Computed values

compound & symmetry & system & theory & remark & workfunction [eV] \\
\hline
FeAs4 & C2/c & (001) surface, 8.9 Å film & GGA-PBEsol & doubtful & 4.9 \\